Formula; Symmetry; System; Functional; Remark; ∫(ρ↑ − ρ↓) dV over the atom's Voronoi cell [electrons]
HfSiO4; I41/amd, #141; Ti(Hf) center, charge -2, spin 1, about Cs symmetry, nucleus: Si with 4 O at 1.60 to 1.64 Å, 3.66 Å from the atom with the most spin, mean of 2 alike; DD-PBE0 on HSE06 geometries; -; 0.003
wurtzite AlN; P63mc, #186; nearest-neighbor Zr(Al)–Ga(Al) pair, charge 0, spin 1/2, about Cs symmetry, nucleus: Zr with 5 N at 2.06 to 2.72 Å, part of the defect and with the most spin; PBEsol on HSE06 geometries; -; 0.518
diamond-cubic Ge; Fd-3m, #227; Cu(Ge) center, at the measured lattice, charge 0, spin 1/2, about Cs symmetry, nucleus: Cu with 4 Ge at 2.30 to 2.38 Å, part of the defect and with the most spin; DD-PBE0 on HSE06 geometries; "probably depends on the cell's size; sensitive to the k-mesh"; 0.113
4H-SiC; -; nearest-neighbor Si(C)–Cl(C) pair, 4H polytype, charge +2, spin 1/2, on the hexagonal site of C and the quasi-cubic site of C, about Cs symmetry, nucleus: Si with 3 C at 1.84 Å, 1 Cl at 2.54 Å and 3 Si at 2.62 to 2.64 Å, with the most spin; r²SCAN on HSE06 geometries; -; 0.333